Simulation summary

With SevenNet-0 (machine-learned potential), we obtain for Zr6Cr3CuIr2 [Cmmm] a bulk modulus of 183 GPa.

Calculations on SrMg2N2 [P-3m1] (uniaxial [1-100] strain of -1.5%) with AM05 yield an energy relative to the unstrained cell of 1.776 meV/atom and a uniaxial stress, positive in tension of -2.543 GPa.

Calculations on InGaAl2N4 [C2/m] (at 2.5 GPa) with r2SCAN yield a lattice constant a of 9.983 Å, a lattice constant b of 2.989 Å, a lattice constant c of 5.213 Å, a density of 6.384 g/cm³, a mean distance to the nearest neighbour of 2.049 Å and a shortest distance from Ga to its first shell of neighbours of 2.142 Å.

With MACE-MPA-0 (machine-learned potential), we obtain for ordered In2S2.5Te0.5 [C2/m] (remark: without LO-TO splitting) a top optical phonon of 294 cm⁻¹.

Calculations on BaSrAu4Ag2Zn4 [C2/m] (at p = 1.5 GPa) with r2SCAN yield a lattice constant a of 16.36 Å, a lattice constant b of 4.491 Å, a lattice constant c of 7.763 Å, a density of 9.848 g/cm³, a mean distance to the nearest neighbour of 2.757 Å and a shortest distance from Au to its first shell of neighbours of 2.584 Å.

With PET-OMat-S (machine-learned potential), we obtain for TiAgAl [P6_3/mmc] an elastic constant C44 of 44.26 GPa, a Poisson's ratio (Hill average) of 0.282, a longitudinal speed of sound in a polycrystal of 5.446 km/s, a transverse speed of sound in a polycrystal of 3.001 km/s and an elastic Debye temperature of 389.1 K.

With optB88-vdW, we obtain for Sr2SI2 [P-3m1] a volume of 37.4 Å³ per atom.

Calculations on ordered Ge1.5Si1.5C [Pmm2] (at p = 3 GPa) with N12 yield a volume of 15.0 Å³ per atom.

With revTPSS, we obtain for ScYO4 [Cm] a volume of 11.8 Å³ per atom.

Calculations on Zr3Ti3Al2Si [P-62m] (on the lattice of Zr3Ti3Sn2Si) with HSE06 yield a calculated band gap of 0.00 eV.

With r²SCAN+D3(BJ), we obtain for 1T-SnSe2 (remark: without LO-TO splitting) a top optical phonon of 251 cm⁻¹.

With r2SCAN, we obtain for Ag2ZnSnS4 [I-42m] ((001) plane strained biaxially by +1%) (remark: without LO-TO splitting) a top optical phonon of 332 cm⁻¹.

Calculations on Gd3RbK2S6 [C2/m] with HSE06 (remark: doubtful: the k-points may have missed a band edge, or a crossing of bands) yield a calculated band gap of 3.25 eV.

Calculations on RhCu3Ag [Cm] with PBEsol yield a volume of 12.9 Å³ per atom.

With PET-MAD-S 1.6 (machine-learned potential), we obtain for NbWGe2Si2 [C2/m] an energy of formation of -0.19 eV per atom.

With r²SCAN+D3(BJ), we obtain for Te2Se [R3m] (+1.2% biaxial strain in the (0001) plane) (remark: without LO-TO splitting) a top optical phonon of 198 cm⁻¹.